When a two-dimensional (2D) nanosheet of WSe2 (two layers, parallel, Se over W) is calculated with rev-vdW-DF2, the computed E_g (direct) is 1.560 eV.
We ran SevenNet-0+D3(BJ) (machine-learned potential) on CuTaO3 [R-3c] and found that its modulus of rigidity (Hill average) is 60.15 GPa, its VRH Young's modulus is 165.3 GPa, its C11 is 333.0 GPa, its C12 is 206.0 GPa, its C13 is 168.6 GPa and its C33 is 251.6 GPa.
We ran r2SCAN+rVV10 on Sn2Ge2Se2TeS [Pm] (1 + 1 superlattice) and found that its electron effective mass m* is 0.25 m₀.
When WSeS [P-6m2] (2 + 2 superlattice) is calculated with PBE+D3(BJ), the cell volume per atom is 18.6 Å³ per atom.
We ran GGA-PBE on Sb3AlAs2P2 [Pmm2] (1 + 1 superlattice) and found that its ρ_calc is 5.167 g/cc, its mean nearest-neighbour (NN) spacing is 2.581 Å, its lattice parameter along the a axis is 3.984 Å, its unit-cell parameter b is 11.03 Å, its lattice parameter c is 4.417 Å and its average nearest-neighbor distance around As (CN = 3) is 2.676 Å.
When a two-dimensional (2D) nanosheet of InSe (two layers, turned 180°, Se over a hollow) is calculated with LDA, the electron affinity (EA) is 4.75 eV.
We ran GGA-PBE on IrNiPtCu3 [P3m1] (1 + 1 superlattice) and found that its magnetization M is 0.16 μB/atom.
We ran GGA-PBEsol on Pb4TeSSe2 [P4mm] (1 + 1 superlattice) and found that its E_form is -0.47 eV per atom.